First-principles data

insertion SiHCl3(g) + SiHCl(g) → SiH2ClSiCl3(g) by r2SCAN-D4//ωB97X-D3(BJ) -> reaction enthalpy at 298 K -202.9 kJ/mol